{"formula": "Sn4CuSr23O32", "sg": "#10", "xc": "r²SCAN", "Debye mean of the sound speeds [km/s]": 3.54, "highest sound speed in any direction [km/s]": 5.94, "lowest sound speed in any direction [km/s]": 2.81, "acoustic impedance of a polycrystal [MRayl]": 27.9, "least lattice thermal conductivity at 300 K by Cahill's model [W/(m K)]": 0.89}
{"formula": "Ni3Sn-type La3Al", "sg": "P63/mmc", "xc": "r²SCAN", "remark": "metallic, and in good metals electrons carry most of the heat", "Debye mean of the sound speeds [km/s]": 2.05, "highest sound speed in any direction [km/s]": 3.52, "lowest sound speed in any direction [km/s]": 1.65, "acoustic impedance of a polycrystal [MRayl]": 19.8, "least lattice thermal conductivity at 300 K by Cahill's model [W/(m K)]": 0.38}
{"formula": "zinc-blende GaP", "sg": "F-43m", "xc": "r²SCAN", "Debye mean of the sound speeds [km/s]": 4.12, "highest sound speed in any direction [km/s]": 6.70, "lowest sound speed in any direction [km/s]": 3.15, "acoustic impedance of a polycrystal [MRayl]": 26.1, "least lattice thermal conductivity at 300 K by Cahill's model [W/(m K)]": 0.90}
{"formula": "ZnWO4", "sg": "P2/c", "xc": "r²SCAN", "Debye mean of the sound speeds [km/s]": 2.97, "highest sound speed in any direction [km/s]": 6.25, "lowest sound speed in any direction [km/s]": 1.85, "acoustic impedance of a polycrystal [MRayl]": 43.3, "least lattice thermal conductivity at 300 K by Cahill's model [W/(m K)]": 1.06}
{"formula": "Cd2TeS", "sg": "#115", "xc": "r2SCAN+rVV10", "Debye mean of the sound speeds [km/s]": 1.80, "highest sound speed in any direction [km/s]": 3.82, "lowest sound speed in any direction [km/s]": 1.23, "acoustic impedance of a polycrystal [MRayl]": 19.5, "least lattice thermal conductivity at 300 K by Cahill's model [W/(m K)]": 0.38}
{"formula": "In16Zn7PbO32", "sg": "#215", "xc": "r²SCAN", "Debye mean of the sound speeds [km/s]": 3.22, "highest sound speed in any direction [km/s]": 5.91, "lowest sound speed in any direction [km/s]": 2.58, "acoustic impedance of a polycrystal [MRayl]": 39.6, "least lattice thermal conductivity at 300 K by Cahill's model [W/(m K)]": 1.00}
{"formula": "Cs3CaCu4S8O32", "sg": "#1", "xc": "r2SCAN+U", "Debye mean of the sound speeds [km/s]": 2.26, "highest sound speed in any direction [km/s]": 5.26, "lowest sound speed in any direction [km/s]": 1.12, "acoustic impedance of a polycrystal [MRayl]": 13.6, "least lattice thermal conductivity at 300 K by Cahill's model [W/(m K)]": 0.71}
{"formula": "WHgO4", "sg": "#15", "xc": "r²SCAN", "Debye mean of the sound speeds [km/s]": 2.16, "highest sound speed in any direction [km/s]": 5.41, "lowest sound speed in any direction [km/s]": 1.60, "acoustic impedance of a polycrystal [MRayl]": 34.0, "least lattice thermal conductivity at 300 K by Cahill's model [W/(m K)]": 0.71}
{"formula": "Ni5La9O19", "sg": "#42", "xc": "r2SCAN+U", "Debye mean of the sound speeds [km/s]": 3.38, "highest sound speed in any direction [km/s]": 6.06, "lowest sound speed in any direction [km/s]": 2.70, "acoustic impedance of a polycrystal [MRayl]": 37.2, "least lattice thermal conductivity at 300 K by Cahill's model [W/(m K)]": 0.98}
{"formula": "Ru2Hg2O7", "sg": "#227", "xc": "r2SCAN+rVV10", "Debye mean of the sound speeds [km/s]": 3.42, "highest sound speed in any direction [km/s]": 5.92, "lowest sound speed in any direction [km/s]": 2.80, "acoustic impedance of a polycrystal [MRayl]": 51.9, "least lattice thermal conductivity at 300 K by Cahill's model [W/(m K)]": 1.09}
{"formula": "Ca2VN3", "sg": "C2/c", "xc": "r²SCAN", "Debye mean of the sound speeds [km/s]": 4.43, "highest sound speed in any direction [km/s]": 7.90, "lowest sound speed in any direction [km/s]": 3.10, "acoustic impedance of a polycrystal [MRayl]": 24.6, "least lattice thermal conductivity at 300 K by Cahill's model [W/(m K)]": 1.19}
{"formula": "GeAs2Se4", "sg": "#166", "xc": "r2SCAN+rVV10", "Debye mean of the sound speeds [km/s]": 2.45, "highest sound speed in any direction [km/s]": 4.64, "lowest sound speed in any direction [km/s]": 1.90, "acoustic impedance of a polycrystal [MRayl]": 21.6, "least lattice thermal conductivity at 300 K by Cahill's model [W/(m K)]": 0.56}
{"formula": "MoBi7Ag8F32", "sg": "#12", "xc": "r²SCAN", "Debye mean of the sound speeds [km/s]": 2.07, "highest sound speed in any direction [km/s]": 4.25, "lowest sound speed in any direction [km/s]": 1.53, "acoustic impedance of a polycrystal [MRayl]": 26.7, "least lattice thermal conductivity at 300 K by Cahill's model [W/(m K)]": 0.65}
{"formula": "Sc2Ba2O5", "sg": "#55", "xc": "r2SCAN+rVV10", "Debye mean of the sound speeds [km/s]": 3.59, "highest sound speed in any direction [km/s]": 6.18, "lowest sound speed in any direction [km/s]": 2.41, "acoustic impedance of a polycrystal [MRayl]": 31.3, "least lattice thermal conductivity at 300 K by Cahill's model [W/(m K)]": 0.97}
{"formula": "CuHf2As", "sg": "#11", "xc": "r²SCAN", "remark": "metallic, and in good metals electrons carry most of the heat", "Debye mean of the sound speeds [km/s]": 3.00, "highest sound speed in any direction [km/s]": 5.17, "lowest sound speed in any direction [km/s]": 2.24, "acoustic impedance of a polycrystal [MRayl]": 56.6, "least lattice thermal conductivity at 300 K by Cahill's model [W/(m K)]": 0.78}
{"formula": "stannite SnHgCu2Se4", "sg": "#121", "xc": "r2SCAN+rVV10", "Debye mean of the sound speeds [km/s]": 1.99, "highest sound speed in any direction [km/s]": 3.97, "lowest sound speed in any direction [km/s]": 1.37, "acoustic impedance of a polycrystal [MRayl]": 24.4, "least lattice thermal conductivity at 300 K by Cahill's model [W/(m K)]": 0.47}
{"formula": "Sc5As3", "sg": "Pnma", "xc": "r2SCAN+rVV10", "remark": "metallic, and in good metals electrons carry most of the heat", "Debye mean of the sound speeds [km/s]": 3.66, "highest sound speed in any direction [km/s]": 6.19, "lowest sound speed in any direction [km/s]": 2.82, "acoustic impedance of a polycrystal [MRayl]": 27.8, "least lattice thermal conductivity at 300 K by Cahill's model [W/(m K)]": 0.85}
{"formula": "Pd31RuLa16B32C16", "sg": "#121", "xc": "r²SCAN", "remark": "metallic, and in good metals electrons carry most of the heat", "Debye mean of the sound speeds [km/s]": 3.05, "highest sound speed in any direction [km/s]": 5.71, "lowest sound speed in any direction [km/s]": 2.50, "acoustic impedance of a polycrystal [MRayl]": 44.1, "least lattice thermal conductivity at 300 K by Cahill's model [W/(m K)]": 0.95}
{"formula": "tetragonal WBaO4", "xc": "r²SCAN", "Debye mean of the sound speeds [km/s]": 2.26, "highest sound speed in any direction [km/s]": 4.36, "lowest sound speed in any direction [km/s]": 1.53, "acoustic impedance of a polycrystal [MRayl]": 25.0, "least lattice thermal conductivity at 300 K by Cahill's model [W/(m K)]": 0.64}
{"formula": "OsMgO4", "sg": "#65", "xc": "r²SCAN", "Debye mean of the sound speeds [km/s]": 3.80, "highest sound speed in any direction [km/s]": 7.50, "lowest sound speed in any direction [km/s]": 2.35, "acoustic impedance of a polycrystal [MRayl]": 44.9, "least lattice thermal conductivity at 300 K by Cahill's model [W/(m K)]": 1.25}
{"formula": "Y2AsO", "sg": "#59", "xc": "r2SCAN+rVV10", "remark": "metallic, and in good metals electrons carry most of the heat", "Debye mean of the sound speeds [km/s]": 3.41, "highest sound speed in any direction [km/s]": 6.29, "lowest sound speed in any direction [km/s]": 2.62, "acoustic impedance of a polycrystal [MRayl]": 29.6, "least lattice thermal conductivity at 300 K by Cahill's model [W/(m K)]": 0.78}